First-principles data

cubic Mn (manganese metal) (Fm-3m, no. 225), point defect Fe$_{\mathrm{Mn}}$, 1-in-27 replacement; HSE (remark: doubtful: the cell isn't fully relaxed); substitution energy 2.00 eV
orthorhombic tungsten phosphide(110) surface, thickness t = 8.4 Å; BEEF-vdW; density of states within about 0.2 eV of the Fermi level 0.586 states/eV per atom
AuCu3-type uranium trialuminide(111) surface, thickness t = 9.7 Å; PBEsol+SOC (remark: not the ground state; doubtful); magnetic moment 0.41 μB per atom
rhombohedral Ge$_3$Si$_3$N$_8$ (R3, no. 146), point defect Bi$_{\mathrm{Ge}}$, 1-in-6 replacement; N12; net spin moment of the cell 1 μB; largest spin moment on one atom 0.237 μB
trigonal BaMg$_2$P$_2$O$_8$(10-11) surface (P-3, no. 147), thickness t = 4.0 Å; HSE; electron affinity 1.75 eV
hcp aluminum, point defect Pb$_{\mathrm{Al}}$, 1-in-48 replacement; DFT-LDA; density of states within about 0.4 eV of the Fermi level 0.446 states/eV per atom
rhombohedral CsLaTe$_2$(11-20) surface (R-3m, no. 166), thickness t = 11.7 Å; HSE; surface energy 0.41 J/m²
Zr2B (R-3m), C substituting for B, 1 in 8; BEEF-vdW; density of states within about 0.4 eV of the Fermi level 0.711 states/eV per atom
cubic K$_4$Ta$_3$BiO$_{12}$ (Im-3m, no. 229), point defect Ne$_{\mathrm{i}}^{×}$, 40-atom supercell, elemental reference states; AM05 (remark: doubtful: it includes the strain energy of another functional's geometry); formation energy 3.19 eV
cubic LiTaCoAl (F-43m, no. 216), point defect Al$_{\mathrm{Ta}}^{×}$, 32 atoms per supercell; PBEsol+SOC (remark: doubtful: the moment doesn't fit the electron count, so bands are partly filled on this k-mesh); net spin moment of the cell 0.737 μB; largest spin moment on one atom 0.079 μB; largest orbital moment on one atom, in size 0.007 μB
Y2CN2O2 (P-3m1), (11-20) surface, 7.4 Å film; r²SCAN+rVV10; electron affinity 1.34 eV
cubic BaSiF$_6$ (barium fluorosilicate) (Fm-3m, no. 225); DFT-LDA; mean electronic relative permittivity 1.809; long-wavelength refractive index (mean over directions) 1.345; birefringence (extraordinary less ordinary index) 0.000